Simulation summary

When the point defect B_N (next to 4 Ti and 2 Zr) in ZrTi2MoN2 (P2/m) (1 in 8) is calculated with DFT-PBEsol, the substitutional energy is 3.68 eV.

We ran hybrid DFT (HSE06) on the point defect Ga_W in hP12-tungsten diboride (1 in 16) and found that its substitutional energy is 3.12 eV.

When the point defect Zr_Y (14-fold site) in Y5Zn2Bi (I4/mcm) (1 in 20) is calculated with DFT-PBEsol, the substitutional energy is 0.68 eV.

We ran optPBE-vdW on Al substituting for Zn in BaLaAu2Zn2 (P-3m1) (1 in 8) (remark: doubtful: it includes the strain energy of another functional's geometry) and found that its substitutional energy is -0.04 eV.

When the point defect S_Se (site 2 of 5) in Cd5ZnSe5Te (P1) (1 in 10) is calculated with optB88-vdW (remark: doubtful: it includes the strain energy of another functional's geometry), the substitutional energy is -0.38 eV.

When the point defect W_Mo in MoCu (P4/mmm) (1 in 16) is calculated with hybrid DFT (HSE06), the substitutional energy is 0.33 eV.

We ran DFT (r2SCAN) on the point defect Cu_Au in Sc3PtAu2In3 (P31m) (1 in 6) and found that its substitutional energy is 1.17 eV.

We ran DFT (r2SCAN) on the point defect Lu_Sn in pyrite-type stannic oxide (1 in 8) and found that its substitutional energy is -3.09 eV.

When the point defect Ag_Ta in TaSi2 (tantalum disilicide) (P3_212) (1 in 9) is calculated with DFT-PBEsol, the substitutional energy is 3.74 eV.

When the point defect Pt_Ni in PdNi2Se2 (C2/m) (1 in 16) is calculated with DFT (r2SCAN), the substitutional energy is 0.48 eV.

We ran PET-OMat-S (machine-learned potential) on Li substituting for Mg (site 2 of 2) in Mg3ZnO4 (C2/c) (1 in 12) and found that its substitutional energy is 2.36 eV.

We ran hybrid DFT (HSE06) on Nb substituting for Ti (site 2 of 2) in Ti4GaC2As (P-6m2) (1 in 16) and found that its substitutional energy is 0.21 eV.

We ran DFT (r2SCAN) on Ti substituting for Mg in AlB2-type MgB2 (P6/mmm) (1 in 8) and found that its substitutional energy is -2.18 eV.

We ran DFT (r2SCAN) on Co substituting for Ga (6-fold site) in a sheet of Ga2S3 (1 in 16) and found that its substitutional energy is 0.77 eV.

We ran DFT (r2SCAN) on the point defect Sb_Cr in CrGaAl2 (I4/mmm) (1 in 8) and found that its substitutional energy is 3.13 eV.

When the point defect Tl_In (2-fold site) in In2SnBi2 (C2/m) (1 in 12) is calculated with hybrid DFT (HSE06), the substitutional energy is -0.03 eV.